Simulation summary

Calculations on oxygen vacancy (V_O) in the vicinity of the Al<sub>2</sub>O<sub>3</sub>/GaN(0001) interface (a-Al<sub>2</sub>O<sub>3</sub>/GaN(0001) Ga-face, interface 1, 2.7 Å into the a-Al<sub>2</sub>O<sub>3</sub>, site bonded to 3 Al) with hybrid DFT (HSE06) (remark: one site in one model; one charge is only metastable; includes a wider rearrangement of the stack; the carrier is trapped on other atoms nearby; not converged with the cell's size; a lower structure may be missing; this method missed its lab check) yield a (+2/+1) charge transition level above the VBM of GaN of 4.01 eV, a distance below the GaN CBM of the Fermi level at which charge states +2 and +1 have equal formation energy of -0.80 eV, a defect level (+2/+1) above E<sub>V</sub> of a-Al<sub>2</sub>O<sub>3</sub> of 4.72 eV and an E<sub>C</sub> − E<sub>t</sub> (+2/+1, a-Al<sub>2</sub>O<sub>3</sub>) of 0.72 eV.
Calculations on interstitial H near the interface of SiO2 on the polar faces of GaN (3.4 Å into the amorphous SiO2 from interface 2, the N face, (000-1), of GaN against SiO2, bonded to 1 O at charge +1, bonded to 1 Ga at charge -1) with HISS (remark: one site in one model; includes a wider rearrangement of the stack; the same calculation in HSE06 missed its lab check) yield a (+1/-1) charge transition level above the VBM of GaN of 3.55 eV.